DFT results

- Cl3IO4Pu4 (space group I4mm, #107): r2SCAN volume 21.0 Å³ per atom
- Ag2GeSnTe4 (space group Fmm2, #42), neutral V_Sn defect, supercell size: 32 atoms: r2SCAN density of states within about 0.4 eV of the Fermi level 0.389 states/eV per atom